Computed values

According to band alignment in G0W0 (on r2SCAN's bands), tetragonal MoSc₂O₆ (001) in P4₂/mnm (against: CdTe) has a ΔE_c relative to CdTe (G0W0) of 2.37 eV, an E_v(CdTe) − E_v at the G0W0 level of -0.92 eV and a minimum carrier injection barrier from CdTe in G0W0 of -0.92 eV.